## Cs3CdNO3I4 in No. 62
r2SCAN+SOC results
spin-splitting energy ΔE (VB): 0.00 meV
valence-band spin-splitting strength αv: 0.00 eV Å
spin-orbit-induced spin splitting in the conduction band: 0.00 meV
conduction band spin splitting parameter αc: 0.00 eV Å

## Al2Ca3N4 in No. 58
r2SCAN+SOC results
spin-splitting energy ΔE (VB): 0.00 meV
valence-band spin-splitting strength αv: 0.00 eV Å
spin-orbit-induced spin splitting in the conduction band: 0.00 meV
conduction band spin splitting parameter αc: 0.00 eV Å

## SrMoO3(SeO3) in P-1
r2SCAN+SOC results
spin-splitting energy ΔE (VB): 0.00 meV
valence-band spin-splitting strength αv: 0.00 eV Å
spin-orbit-induced spin splitting in the conduction band: 0.00 meV
conduction band spin splitting parameter αc: 0.00 eV Å

## KSc(SO4)2 in C2/m
r2SCAN+SOC results
spin-splitting energy ΔE (VB): 0.00 meV
valence-band spin-splitting strength αv: 0.00 eV Å
spin-orbit-induced spin splitting in the conduction band: 0.00 meV
conduction band spin splitting parameter αc: 0.00 eV Å

## Rb3ZrF7 in Cm
r2SCAN+SOC results
spin-splitting energy ΔE (VB): 9 meV
spin-orbit-induced spin splitting in the conduction band: 0.00 meV

## Sr2Li3C6O6N6F in No. 176
r2SCAN+SOC results
spin-splitting energy ΔE (VB): 0.00 meV
valence-band spin-splitting strength αv: 0.00 eV Å
spin-orbit-induced spin splitting in the conduction band: 0.00 meV
conduction band spin splitting parameter αc: 0.00 eV Å

## In2MgCu2S5 in No. 8
r2SCAN+SOC results
spin-splitting energy ΔE (VB): 0.00 meV
valence-band spin-splitting strength αv: 0.09 eV Å
spin-orbit-induced spin splitting in the conduction band: 0.00 meV
conduction band spin splitting parameter αc: 0.06 eV Å

## TiRbCsO3 in No. 15
r2SCAN+SOC results
spin-splitting energy ΔE (VB): 0.00 meV
valence-band spin-splitting strength αv: 0.00 eV Å
spin-orbit-induced spin splitting in the conduction band: 0.00 meV
conduction band spin splitting parameter αc: 0.00 eV Å

## Li2CuSbS4 in I-42m
r2SCAN+SOC results
spin-splitting energy ΔE (VB): 0.00 meV
spin-orbit-induced spin splitting in the conduction band: 0.00 meV

## RaLi4B2N4 in No. 15
r2SCAN+SOC results
spin-splitting energy ΔE (VB): 0.00 meV
valence-band spin-splitting strength αv: 0.00 eV Å
spin-orbit-induced spin splitting in the conduction band: 0.00 meV
conduction band spin splitting parameter αc: 0.00 eV Å

## ZnCu2SiTeS3 in No. 8
r2SCAN+SOC results
spin-splitting energy ΔE (VB): 7 meV
spin-orbit-induced spin splitting in the conduction band: 0.00 meV
conduction band spin splitting parameter αc: 0.22 eV Å

## InBrCl4 in No. 15
r2SCAN+SOC results
spin-splitting energy ΔE (VB): 0.00 meV
valence-band spin-splitting strength αv: 0.00 eV Å
spin-orbit-induced spin splitting in the conduction band: 0.00 meV
conduction band spin splitting parameter αc: 0.00 eV Å

## Cs3PbCd2Br9 in P-3m1
r2SCAN+SOC results
spin-splitting energy ΔE (VB): 0.00 meV
valence-band spin-splitting strength αv: 0.00 eV Å
spin-orbit-induced spin splitting in the conduction band: 0.00 meV
conduction band spin splitting parameter αc: 0.00 eV Å

## PbAg2SrCl6 in No. 148
r2SCAN+SOC results
spin-splitting energy ΔE (VB): 0.00 meV
valence-band spin-splitting strength αv: 0.00 eV Å
spin-orbit-induced spin splitting in the conduction band: 0.00 meV
conduction band spin splitting parameter αc: 0.00 eV Å

## TaTiCaNaO6 in No. 7
r2SCAN+SOC results
spin-splitting energy ΔE (VB): 7 meV
spin-orbit-induced spin splitting in the conduction band: 12 meV
conduction band spin splitting parameter αc: 0.26 eV Å

## Na2HgCdBr6 in R3
r2SCAN+SOC results
spin-splitting energy ΔE (VB): 21 meV
spin-orbit-induced spin splitting in the conduction band: 0.00 meV
conduction band spin splitting parameter αc: 0.06 eV Å